DFT results

the reaction SiF2I* → SiFI* + F* on Si-terminated TaSi2(10-12) | rev-vdW-DF2 (remark: not checked against measurements) | energy change of the surface reaction, each species adsorbed on its own 0.47 eV